Calculations on Cu2HgSiSeTe3 (Cc, monoclinic) with r²SCAN-L (remark: doubtful: it includes the strain energy of another functional's geometry) yield a formation enthalpy of -0.06 eV/atom. Calculations on FeIrPt6 (I4/mmm, tetragonal) with PBEsol+DMFT yield a largest long-lived d-shell local moment in the paramagnetic state of 2.823 μ_B and a largest instantaneous d-electron local moment of 2.996 μ_B.